DFT results

Q: What does DFT (r2SCAN) give for B2 Mg3 O8 Pt1 [C2/m, No. 12]?
A: The √⟨u_a²⟩ of Mg at 298 K is 0.073 Å, the root-mean-square displacement of magnesium atoms along b at 298 K is 0.073 Å, the √⟨u_c²⟩ of Mg at 298 K is 0.069 Å, the √⟨u_a²⟩ of Pt at 298 K is 0.050 Å, the root-mean-square displacement of platinum atoms along b at 298 K is 0.048 Å and the √⟨u_c²⟩ of Pt at 298 K is 0.049 Å.

Q: What does DFT (r2SCAN) give for KLiSe [P4/nmm]?
A: The √⟨u_c²⟩ of K at 298 K is 0.144 Å, the rms vibrational amplitude of potassium in a direction perpendicular to c at 298 K is 0.137 Å, the √⟨u_c²⟩ of Li at 298 K is 0.140 Å, the rms vibrational amplitude of lithium in a direction perpendicular to c at 298 K is 0.138 Å, the √⟨u_c²⟩ of Se at 298 K is 0.121 Å and the rms vibrational amplitude of selenium in a direction perpendicular to c at 298 K is 0.108 Å.

Q: What does DFT (r2SCAN) give for SrAlTaO5 [C2/c]?
A: The √⟨u_a²⟩ of Sr at 298 K is 0.105 Å, the root-mean-square displacement of strontium atoms along b at 298 K is 0.066 Å, the √⟨u_c²⟩ of Sr at 298 K is 0.142 Å, the √⟨u_a²⟩ of Al at 298 K is 0.064 Å, the root-mean-square displacement of aluminum atoms along b at 298 K is 0.061 Å and the √⟨u_c²⟩ of Al at 298 K is 0.072 Å.

Task: estimate the r2SCAN+rVV10 result for Zn2GeTe4 [I-42m].
Answer: √⟨u_c²⟩ of Zn at 298 K 0.126 Å, rms vibrational amplitude of zinc in a direction perpendicular to c at 298 K 0.125 Å, √⟨u_c²⟩ of Ge at 298 K 0.099 Å, rms vibrational amplitude of germanium in a direction perpendicular to c at 298 K 0.118 Å, √⟨u_c²⟩ of Te at 298 K 0.114 Å and rms vibrational amplitude of tellurium in a direction perpendicular to c at 298 K 0.113 Å

Task: estimate the DFT (r2SCAN) result for Ca5As4P4 [C2/m].
Answer: √⟨u_a²⟩ of P at 298 K 0.081 Å, root-mean-square displacement of phosphorus atoms along b at 298 K 0.091 Å and √⟨u_c²⟩ of P at 298 K 0.087 Å

Q: What does DFT (r2SCAN) give for F4 La2 S2 Sr1 [I4/mmm, No. 139]?
A: The √⟨u_c²⟩ of Sr at 298 K is 0.082 Å, the rms vibrational amplitude of strontium in a direction perpendicular to c at 298 K is 0.076 Å, the √⟨u_c²⟩ of La at 298 K is 0.079 Å, the rms vibrational amplitude of lanthanum in a direction perpendicular to c at 298 K is 0.073 Å, the √⟨u_c²⟩ of S at 298 K is 0.083 Å and the rms vibrational amplitude of sulfur in a direction perpendicular to c at 298 K is 0.083 Å.

Q: What does DFT (r2SCAN) give for calciotantite (CaTa4O11)?
A: The √⟨u_c²⟩ of Ca at 298 K is 0.094 Å, the rms vibrational amplitude of calcium in a direction perpendicular to c at 298 K is 0.087 Å, the √⟨u_c²⟩ of Ta at 298 K is 0.054 Å, the rms vibrational amplitude of tantalum in a direction perpendicular to c at 298 K is 0.064 Å, the √⟨u_c²⟩ of O at 298 K is 0.079 Å and the rms vibrational amplitude of oxygen in a direction perpendicular to c at 298 K is 0.083 Å.

Task: estimate the r2SCAN+rVV10 result for magnesium hexafluoroantimonate (MgSb2F12) [P-1, No. 2].
Answer: √⟨u_a²⟩ of F at 298 K 0.128 Å, root-mean-square displacement of fluorine atoms along b at 298 K 0.124 Å and √⟨u_c²⟩ of F at 298 K 0.132 Å

Task: estimate the r2SCAN+U result for Ca2 Mn1 O8 Ta2 [C2/c, No. 15].
Answer: √⟨u_a²⟩ of Ta at 298 K 0.075 Å, root-mean-square displacement of tantalum atoms along b at 298 K 0.073 Å, √⟨u_c²⟩ of Ta at 298 K 0.061 Å, √⟨u_a²⟩ of O at 298 K 0.098 Å, root-mean-square displacement of oxygen atoms along b at 298 K 0.096 Å and √⟨u_c²⟩ of O at 298 K 0.091 Å

Q: What does DFT (r2SCAN) give for CA2 (CaAl4O7) [C2/c, No. 15]?
A: The √⟨u_a²⟩ of Ca at 298 K is 0.080 Å, the root-mean-square displacement of calcium atoms along b at 298 K is 0.083 Å, the √⟨u_c²⟩ of Ca at 298 K is 0.076 Å, the √⟨u_a²⟩ of Al at 298 K is 0.070 Å, the root-mean-square displacement of aluminum atoms along b at 298 K is 0.068 Å and the √⟨u_c²⟩ of Al at 298 K is 0.066 Å.

Task: estimate the r2SCAN+U result for FeSbO4 [Cmmm].
Answer: √⟨u_a²⟩ of Fe at 298 K 0.065 Å, root-mean-square displacement of iron atoms along b at 298 K 0.066 Å, √⟨u_c²⟩ of Fe at 298 K 0.056 Å, √⟨u_a²⟩ of Sb at 298 K 0.051 Å, root-mean-square displacement of antimony atoms along b at 298 K 0.059 Å and √⟨u_c²⟩ of Sb at 298 K 0.045 Å

Q: What does DFT (r2SCAN) give for Ca1 Mg2 N1 Sb1 [P4/mmm, No. 123]?
A: The √⟨u_c²⟩ of N at 298 K is 0.073 Å and the rms vibrational amplitude of nitrogen in a direction perpendicular to c at 298 K is 0.081 Å.

Task: estimate the DFT (r2SCAN) result for Ag2 I6 O18 Ti1 [R-3, No. 148].
Answer: √⟨u_c²⟩ of O at 298 K 0.124 Å and rms vibrational amplitude of oxygen in a direction perpendicular to c at 298 K 0.128 Å

Task: estimate the r2SCAN+rVV10 result for K2CuCl3 [Pnma].
Answer: √⟨u_a²⟩ of Cl at 298 K 0.135 Å, root-mean-square displacement of chlorine atoms along b at 298 K 0.143 Å and √⟨u_c²⟩ of Cl at 298 K 0.136 Å

Q: What does DFT (r2SCAN) give for Mo1 Ni1 P8 [P-31c, No. 163]?
A: The √⟨u_c²⟩ of Mo at 298 K is 0.060 Å, the rms vibrational amplitude of molybdenum in a direction perpendicular to c at 298 K is 0.059 Å, the √⟨u_c²⟩ of Ni at 298 K is 0.057 Å, the rms vibrational amplitude of nickel in a direction perpendicular to c at 298 K is 0.057 Å, the √⟨u_c²⟩ of P at 298 K is 0.064 Å and the rms vibrational amplitude of phosphorus in a direction perpendicular to c at 298 K is 0.064 Å.

Task: estimate the r2SCAN+U result for Ba5 Mn4 O21 Y8 [I4/m, No. 87].
Answer: √⟨u_c²⟩ of Ba at 298 K 0.085 Å, rms vibrational amplitude of barium in a direction perpendicular to c at 298 K 0.088 Å, √⟨u_c²⟩ of Y at 298 K 0.064 Å, rms vibrational amplitude of yttrium in a direction perpendicular to c at 298 K 0.065 Å, √⟨u_c²⟩ of Mn at 298 K 0.070 Å and rms vibrational amplitude of manganese in a direction perpendicular to c at 298 K 0.073 Å

Q: What does r2SCAN+U give for Ba3Mn2HfO9 [P63/mmc]?
A: The √⟨u_c²⟩ of O at 298 K is 0.077 Å and the rms vibrational amplitude of oxygen in a direction perpendicular to c at 298 K is 0.078 Å.

Q: What does DFT (r2SCAN) give for Cd1 K2 Sn1 [Cmcm, No. 63]?
A: The √⟨u_a²⟩ of Sn at 298 K is 0.175 Å, the root-mean-square displacement of tin atoms along b at 298 K is 0.136 Å and the √⟨u_c²⟩ of Sn at 298 K is 0.148 Å.

Task: estimate the DFT (r2SCAN) result for LaP5O14 [P21/c].
Answer: √⟨u_a²⟩ of La at 298 K 0.079 Å, root-mean-square displacement of lanthanum atoms along b at 298 K 0.076 Å, √⟨u_c²⟩ of La at 298 K 0.074 Å, √⟨u_a²⟩ of P at 298 K 0.082 Å, root-mean-square displacement of phosphorus atoms along b at 298 K 0.089 Å and √⟨u_c²⟩ of P at 298 K 0.077 Å

Task: estimate the r2SCAN+rVV10 result for Be1 Cd3 Te4 [I-42m, No. 121].
Answer: √⟨u_c²⟩ of Cd at 298 K 0.141 Å, rms vibrational amplitude of cadmium in a direction perpendicular to c at 298 K 0.140 Å, √⟨u_c²⟩ of Be at 298 K 0.122 Å, rms vibrational amplitude of beryllium in a direction perpendicular to c at 298 K 0.125 Å, √⟨u_c²⟩ of Te at 298 K 0.117 Å and rms vibrational amplitude of tellurium in a direction perpendicular to c at 298 K 0.116 Å

Q: What does r2SCAN+rVV10 give for Ba2HfTe2S2 [I4/mmm]?
A: The √⟨u_c²⟩ of Ba at 298 K is 0.108 Å, the rms vibrational amplitude of barium in a direction perpendicular to c at 298 K is 0.108 Å, the √⟨u_c²⟩ of Hf at 298 K is 0.101 Å, the rms vibrational amplitude of hafnium in a direction perpendicular to c at 298 K is 0.077 Å, the √⟨u_c²⟩ of Te at 298 K is 0.087 Å and the rms vibrational amplitude of tellurium in a direction perpendicular to c at 298 K is 0.113 Å.

Task: estimate the r2SCAN+rVV10 result for Au1 In5 Te8 [C2, No. 5].
Answer: √⟨u_a²⟩ of Te at 298 K 0.132 Å, root-mean-square displacement of tellurium atoms along b at 298 K 0.133 Å and √⟨u_c²⟩ of Te at 298 K 0.130 Å

Task: estimate the r2SCAN+rVV10 result for Ba3Sr3Bi2N2 [P63/mmc].
Answer: √⟨u_c²⟩ of N at 298 K 0.093 Å and rms vibrational amplitude of nitrogen in a direction perpendicular to c at 298 K 0.101 Å

Q: What does r2SCAN+U give for Ca1 Cr1 O7 P2 [P-1, No. 2]?
A: The √⟨u_a²⟩ of Ca at 298 K is 0.106 Å, the root-mean-square displacement of calcium atoms along b at 298 K is 0.079 Å, the √⟨u_c²⟩ of Ca at 298 K is 0.101 Å, the √⟨u_a²⟩ of Cr at 298 K is 0.069 Å, the root-mean-square displacement of chromium atoms along b at 298 K is 0.074 Å and the √⟨u_c²⟩ of Cr at 298 K is 0.097 Å.

Task: estimate the r2SCAN+U result for cobalt metaborate (CoB2O4) [C2/c, No. 15].
Answer: √⟨u_a²⟩ of Co at 298 K 0.067 Å, root-mean-square displacement of cobalt atoms along b at 298 K 0.070 Å, √⟨u_c²⟩ of Co at 298 K 0.061 Å, √⟨u_a²⟩ of B at 298 K 0.063 Å, root-mean-square displacement of boron atoms along b at 298 K 0.061 Å and √⟨u_c²⟩ of B at 298 K 0.057 Å

Task: estimate the DFT (r2SCAN) result for B3 H18 Li1 Mg1 N2 [P6_3/m, No. 176].
Answer: √⟨u_c²⟩ of Li at 298 K 0.245 Å, rms vibrational amplitude of lithium in a direction perpendicular to c at 298 K 0.198 Å, √⟨u_c²⟩ of Mg at 298 K 0.148 Å, rms vibrational amplitude of magnesium in a direction perpendicular to c at 298 K 0.140 Å, √⟨u_c²⟩ of B at 298 K 0.168 Å and rms vibrational amplitude of boron in a direction perpendicular to c at 298 K 0.148 Å

Q: What does DFT (r2SCAN) give for Rh1 Sn1 Ti1 [Cm, No. 8]?
A: The √⟨u_a²⟩ of Ti at 298 K is 0.073 Å, the root-mean-square displacement of titanium atoms along b at 298 K is 0.073 Å, the √⟨u_c²⟩ of Ti at 298 K is 0.076 Å, the √⟨u_a²⟩ of Rh at 298 K is 0.069 Å, the root-mean-square displacement of rhodium atoms along b at 298 K is 0.072 Å and the √⟨u_c²⟩ of Rh at 298 K is 0.069 Å.

Task: estimate the DFT (r2SCAN) result for Bi1 O3 Y1 [R3c, No. 161].
Answer: √⟨u_c²⟩ of Y at 298 K 0.090 Å, rms vibrational amplitude of yttrium in a direction perpendicular to c at 298 K 0.077 Å, √⟨u_c²⟩ of Bi at 298 K 0.093 Å, rms vibrational amplitude of bismuth in a direction perpendicular to c at 298 K 0.092 Å, √⟨u_c²⟩ of O at 298 K 0.105 Å and rms vibrational amplitude of oxygen in a direction perpendicular to c at 298 K 0.101 Å

Task: estimate the r2SCAN+U result for MgV2O4 [Cm].
Answer: √⟨u_a²⟩ of O at 298 K 0.074 Å, root-mean-square displacement of oxygen atoms along b at 298 K 0.073 Å and √⟨u_c²⟩ of O at 298 K 0.071 Å

Task: estimate the DFT (r2SCAN) result for Hg3BeS4 [I-42m].
Answer: √⟨u_c²⟩ of Hg at 298 K 0.166 Å, rms vibrational amplitude of mercury in a direction perpendicular to c at 298 K 0.167 Å, √⟨u_c²⟩ of Be at 298 K 0.109 Å, rms vibrational amplitude of beryllium in a direction perpendicular to c at 298 K 0.110 Å, √⟨u_c²⟩ of S at 298 K 0.113 Å and rms vibrational amplitude of sulfur in a direction perpendicular to c at 298 K 0.113 Å

Q: What does DFT (r2SCAN) give for Co1 Cu1 Ge1 S4 [Imma, No. 74]?
A: The √⟨u_a²⟩ of Cu at 298 K is 0.091 Å, the root-mean-square displacement of copper atoms along b at 298 K is 0.093 Å, the √⟨u_c²⟩ of Cu at 298 K is 0.091 Å, the √⟨u_a²⟩ of Co at 298 K is 0.062 Å, the root-mean-square displacement of cobalt atoms along b at 298 K is 0.063 Å and the √⟨u_c²⟩ of Co at 298 K is 0.060 Å.

Task: estimate the DFT (r2SCAN) result for Ca2 Ge1 Pt2 [C2/c, No. 15].
Answer: √⟨u_a²⟩ of Ge at 298 K 0.091 Å, root-mean-square displacement of germanium atoms along b at 298 K 0.101 Å and √⟨u_c²⟩ of Ge at 298 K 0.080 Å